Relaxed structures from a DFT study of a free-standing (001) film of 2 cation layers cut from α-PbO2-type (Pbcn) SnO2; indexed on a 4.7 × 5.7 × 5.2 Å cell, bare

They can include metastable forms, forms that only their symmetry keeps from distorting, and reference structures, such as a clean host or a free molecule. Many lattices were held, and may come from another functional. Learned potentials proposed many of the starting structures, and made any amorphous part.

A film (8 O and 4 Sn atoms), relaxed in r2SCAN+rVV10:
12
Lattice="4.7244 0 0 0 5.7302 0 0 0 18.3" pbc="T T F"
O 3.835 2.617 6.991
O 3.24 5.483 6.992
Sn 4.493 0.996 7.892
Sn 2.583 3.861 7.891
O 1.45 2.113 8.482
O 0.901 4.978 8.481
O 3.812 0.768 9.819
O 3.264 3.633 9.819
Sn 2.13 1.885 10.408
Sn 0.221 4.75 10.408
O 1.473 0.263 11.309
O 0.879 3.129 11.309
